Simulation summary

Q: What does harmonic transition-state theory on RPBE//rev-vdW-DF2 give for loss of one H atom from adsorbed CH2NH to the surface, forming CH2N* and H*, on Si-terminated NiSi2(111)?
A: The 200 °C forward rate constant, log10(k/s⁻¹) is 1.4, the 300 °C forward rate constant, log10(k/s⁻¹) is 3.4, the 400 °C forward rate constant, log10(k/s⁻¹) is 4.8, the log10(k_rev/s⁻¹) at 300 °C, per site at unit coverages is 2.6 and the log10 of the reactive sticking coefficient at 300 °C is -7.6.

Q: What does harmonic transition-state theory on optB88-vdW//rev-vdW-DF2 give for removal of the CH3C(O)CHC(CH2)O ligand from adsorbed Ru(CH3C(O)CHC(CH2)O) on Ru(0001) to form Ru* + CH3C(O)CHC(CH2)O* (remark: the same calculation in rev-vdW-DF2 missed its lab check on barriers)?
A: The 200 °C forward rate constant, log10(k/s⁻¹) is 7.1, the 300 °C forward rate constant, log10(k/s⁻¹) is 8.0, the 400 °C forward rate constant, log10(k/s⁻¹) is 8.7 and the log10(k_rev/s⁻¹) at 300 °C, per site at unit coverages is 9.0.